DFT results

Within DFT (r2SCAN), Lu3ScO6 (R-3, no. 148) is found to have a high-frequency edge of the phonon DOS of 671 cm⁻¹, a ⟨ωph⟩ of 329 cm⁻¹, a first-moment Debye temperature of 632 K, a largest gap in the vibrational density of states (VDOS) of 40 cm⁻¹, a phonon zero-point energy EZP of 61.3 meV atom⁻¹ and a mass-specific isochoric heat capacity at 298 K of 0.297 kJ/(kg K).

CaAl2O4 (P21/m, no. 11) was studied in DFT (r2SCAN), where its dE_g/dT at 300 K equals -0.56 meV/K, its zero-point renormalization of the band gap equals -677 meV, its band gap renormalization at 300 K equals -754 meV, its Eg(300 K) − Eg(0 K) equals -77 meV and its ⟨ε∞⟩ equals 3.10.